DFT results

When Si on Ga's site with added H near the interface of amorphous SiO2 on β-Ga2O3(-201) (2.5 Å into the β-Ga2O3 from interface 1) is calculated with r2SCAN (remark: one site in one model; its depth differs with its charge; this method missed its lab check), the relaxed O-H bond length, charge +2 is 0.993 Å, the harmonic ν(O-H) at charge state +2 is 3172 cm^-1, the anharmonic O–H stretch-mode frequency at charge state +2 is 2829 cm^-1, the harmonic O-D stretching-mode wavenumber in the +2 charge state is 2309 cm^-1 and the anharmonic ν(O-D), q = +2 is 2131 cm^-1.